First-principles data

formula & symmetry & system & method & remark & result \\
\hline
orthorhombic Sb₂Se₃ & Pnma, orthorhombic & substitutional Ga impurity at the Sb site (GaSb), substitutional on Wyckoff letter c (multiplicity 4), selenium coordination number 5, mean neighbour distance 2.84 Å & r2SCAN+rVV10 & - & net atomic charge of Ga from Bader analysis, defect charge state 0 1.06 e; net atomic charge of Ga from Bader analysis, defect charge state -2 0.55 e \\
β-Ga₂O₃(010) slab with a fluorinated surface holding 11.6 F per nm² & - & top Ga atom (originally bonded to 3 F and 2 O) carrying 1 PEt3, lateral cell area of 1.37 nm² & r2SCAN+rVV10 & the surface is metastable, as it has a lower form & atomic charge of Ga from Bader analysis 1.79 e; Q_Bader(ligands, total) 0.55 e; outward movement of the Ga atom 0.21 Å; minimum bond length of the Ga atom to the surface 1.86 Å; number of remaining Ga–surface bonds 4 \\
ordered PbZr₀.₅Ti₀.₅O₃ & R3m, rhombohedral & substitutional Ga impurity at the Ti site (GaTi) & r2SCAN & this charge state isn't settled & net atomic charge of Ga from Bader analysis, defect charge state +3 2.01 e; net atomic charge of Ga from Bader analysis, defect charge state -1 2.02 e \\
a-GaF₃ & - & top Ga atom (originally bonded to 5 F) carrying 3 hfac (the surface has 3 F fewer), lateral cell area of 1.39 nm² & r2SCAN+rVV10 & a state may be metastable; crowded by its periodic images; one site of one small amorphous model & atomic charge of Ga from Bader analysis 2.12 e; Q_Bader(ligands, total) -2.03 e; outward movement of the Ga atom 0.58 Å; minimum bond length of the Ga atom to the surface 1.87 Å; number of remaining Ga–surface bonds 1 \\